| formula | symmetry | case | functional | remark | result | lab value |
|---|---|---|---|---|---|---|
| H4FeMnO4 | P2/m, No. 10 | Cu at the Mn position, 1/4 substitution | rVV10 | not the ground state | substitution energy 1.47 eV | - |
| CoWP | Pnma, No. 62 | - | PET-OMat-S (machine-learned potential) | - | formation energy -0.45 eV/atom | - |
| zinc-blende ZnSe | F-43m | (110) surface, 10.0 Å film | PBE | - | ionization energy 5.64 eV | ionisation energy 6.82 eV ((110) face, photothreshold) |
| Pb2HfTiO6 | I4/m | - | r2SCAN | - | computed band gap 2.56 eV | - |
| La2YLuO6 | P3m1, No. 156 | neutral Lu antisite on the La site (site 1 of 2), 30-atom cell, μi = μi(pure element) | SevenNet-l3i5+D3(BJ) (machine-learned potential) | - | formation energy -0.59 eV | - |
| ZrTa2Nb3N6 | Pm, No. 6 | - | r2SCAN | - | volume 10.8 Å³/atom | - |
| Fe7Co | I4/mmm, No. 139 | neutral Co vacancy, biaxially strained by -2.4% in the (001) plane, cell of 32 atoms | PBEsol | - | density of states within about 0.4 eV of the Fermi level 0.884 states/eV per atom; spin polarisation near the Fermi level 16.13 %; net spin moment of the cell 68.68 μB; largest spin moment on one atom 2.412 μB | - |
| ZrO2 | P42/nmc | (100) surface, 7.2 Å film | PBEsol | - | computed band gap 3.49 eV | bulk ZrO2 (tetragonal, P42/nmc): band gap 5.8 eV |
| Sn2GeSb6Se6Te6 | - | nanosheet | PBE | doubtful | hole mass (harmonic mean over directions) 0.506 m_e | - |
| Ba4HgCdSn2 | R-3m, No. 166 | (10-10) surface plane, t_film = 3.5 Å | r2SCAN+rVV10 | - | ionization energy 2.59 eV | - |
| EuCd2As2 | P-3m1 | (0001) surface, 21.8 Å film | PBE | - | work function 3.36 eV | - |
| PdTa2S2Se4 | C2/m, No. 12 | nanosheet, 2L | vdW-DF-C09 | - | work function 5.43 eV | - |